Simulation summary

According to r²SCAN, a potassium-for-aluminum substitution in 2H-aluminum nitride (q = -2) has a q$_{Bader}$(N) averaged over 4 atoms 2.4 Å from the defect center of -2.32 e, a q$_{Bader}$(Al) averaged over 6 atoms 3.1 Å from the defect center of 2.39 e, a q$_{Bader}$(Al) averaged over 6 atoms 3.2 Å from the defect center of 2.39 e, a QTAIM charge of a single N atom 3.2 Å away from the defect centre of -2.40 e and a QTAIM charge of a single Al atom 4.6 Å away from the defect centre of 2.42 e.

At the r2SCAN on r2SCAN+rVV10 geometries level, a surface N atom (bonded to 5 Ta, and to Si of the adsorbate; 0.1 Å above the adsorbate-free surface's top heavy atom) beside intact adsorbed Si(OEt)4 on uncovered, distorted (100) face of TaN in its cubic phase (adsorption density 0.65 nm⁻²) (remark: the thin slab distorts; the surface is metastable, as it has a lower form) shows a Bader effective charge of nitrogen in the ground state of -1.85 e and a q$_{Bader}$(N) with the core hole (hole charge included) of -1.53 e.

According to r2SCAN on r2SCAN+rVV10 geometries, an N atom (in C9H17N2Zr; bonded to 2 C and Zr; N-C 1.44 Å, N-Zr 2.08 Å) of the adsorbed product of the step O-H* + ZrCp(NMe2)3 → O-Zr(C5H5)(NMe2)2* + HNMe2 on hydroxyl-covered m-HfO$_{2}$($\bar{1}$11) with terminal OH at 2.3/nm², bridging OH at 2.3/nm² and H$_{2}$O at 2.3/nm² (adsorption density 0.76 nm⁻²) (remark: the product may have lower forms) has a Bader effective charge of nitrogen in the ground state of -1.25 e, a q$_{Bader}$(N) with the core hole (hole charge included) of -1.21 e and an adsorbate Bader electron gain in the core-hole state (overstates charge transfer) of 0.14.

At the r2SCAN on r2SCAN+rVV10 geometries level, an N atom (in a molecule with no bond to the surface; bonded to 2 C; accepting an H bond from O) of intact adsorbed imidazole on trimethylsilylated α-cristobalite SiO$_{2}$(101) (2.4 OSiMe3/nm², 2.4 OH/nm²) (adsorption density 0.61 nm⁻²) (remark: one of several forms of this termination) shows a Bader effective charge of nitrogen in the ground state of -1.29 e, a q$_{Bader}$(N) with the core hole (hole charge included) of -1.16 e and an adsorbate Bader electron gain in the core-hole state (overstates charge transfer) of 0.12.

According to r2SCAN on r2SCAN+rVV10 geometries, an N atom (bonded to 2 C and Ta, and to Si of the surface; N-C 1.49 to 1.50 Å, N-Ta 2.25 Å, N-surface Si 1.87 Å) of intact adsorbed Ta(NMe2)5 on pristine β-Si$_{3}$N$_{4}$(0001) (adsorption density 0.67 nm⁻²) (remark: the surface is metastable, as it has a lower form; at best metastable, as a reacted form is lower) has a Bader effective charge of nitrogen in the ground state of -1.45 e, a q$_{Bader}$(N) with the core hole (hole charge included) of -1.30 e and an adsorbate Bader electron gain in the core-hole state (overstates charge transfer) of 0.20.

At the r²SCAN level, an added nitrogen atom in amorphous Ta$_{4}$N (one cell, ground-state site, nearest neighbors Ta at 2.08, 2.10, 2.22, 2.31, 2.39 and 2.39 Å) (remark: a learned potential made the glass) shows an AIM charge of N of -1.74 e, an approximate partial molar volume of nitrogen (per atom) of 3.8 Å3 and a Δr$_{max}$ over all host atoms (found for Ta) of 0.53 Å.

At the r2SCAN on r2SCAN+rVV10 geometries level, an N atom (bonded to 2 H and C, and to Ru of the surface; donating an H bond to O) of intact adsorbed (3-aminopropyl)triethoxysilane on H-covered Ru(0001) (θ = 1 ML, fcc sites) (adsorption density 0.63 nm⁻²) (remark: at best metastable, as a reacted form is lower) shows a Bader effective charge of nitrogen in the ground state of -1.18 e, a q$_{Bader}$(N) with the core hole (hole charge included) of -1.25 e and an adsorbate Bader electron gain in the core-hole state (overstates charge transfer) of 0.37.

At the r2SCAN on r2SCAN+rVV10 geometries level, a surface N atom (bonded to 3 Ti; accepting an H bond from N; 0.1 Å below the adsorbate-free surface's top heavy atom) beside reacted NH2 (turned into NH3 (with H from the slab, with no bond to the surface)) on NH/TiN(111) (1 ML, bulk-continuation N sites) (adsorption density 1.08 nm⁻²) (remark: an idealized termination; other products may be lower) shows a Bader effective charge of nitrogen in the ground state of -1.40 e and a q$_{Bader}$(N) with the core hole (hole charge included) of -1.25 e.

At the r2SCAN on r2SCAN+rVV10 geometries level, an N atom (in C6H19N3OTa; bonded to 2 C and Ta) of the adsorbed product of the step O-Ta(NMe2)4* + H2O → O-Ta(NMe2)3(OH)* + HNMe2 (earlier: Ta(NMe2)5 binds at O-H and loses NMe2 as HNMe2) on hexagonal La$_{2}$O$_{3}$(0001) hydroxylated to 10.0 OH groups/nm² (adsorption density 0.83 nm⁻²) (remark: one of several forms of this termination; the surface is metastable, as it has a lower form; the product may have lower forms; a little less sure, as it converged slowly) shows a q$_{Bader}$(N) with the core hole (hole charge included) of -1.19 e and an adsorbate Bader electron gain in the core-hole state (overstates charge transfer) of 0.21.

At the r²SCAN level, N on O's site next to Ti on Mg's site in MgO (Fm-3m) (charge +1, atom: N with 1 Ti at 1.82 Å and 5 Mg at 2.15 to 2.23 Å, part of the defect) shows a ground-state partial charge on nitrogen from Bader analysis of -1.85 e.

According to r2SCAN on r2SCAN+rVV10 geometries, an N atom (in C2H6N; bonded to 2 C, and to Si of the surface) of reacted Sn(NMe2)4 (split into C6H18N3Sn (on Ge and Si) and C2H6N (on Si)) on bare Si0.5Ge0.5(100), with buckled dimers (p(2×2)) (coverage 0.82 per nm²) (remark: one random arrangement of the alloy; other products may be lower) has a Bader effective charge of nitrogen in the ground state of -1.55 e, a q$_{Bader}$(N) with the core hole (hole charge included) of -1.35 e and an adsorbate Bader electron gain in the core-hole state (overstates charge transfer) of 0.19.

At the r²SCAN level, Be on B's site next to C on B's site in h-BN (P63/mmc) (at the measured lattice, charge 0) shows a QTAIM charge of a single N atom 3.1 Å away from the defect centre of -2.21 e, a q$_{Bader}$(B) averaged over 3 atoms 3.3 Å from the defect center of 2.22 e, a QTAIM charge of a single B atom 3.4 Å away from the defect centre of 2.22 e and a q$_{Bader}$(B) averaged over 2 atoms 3.8 Å from the defect center of 2.22 e.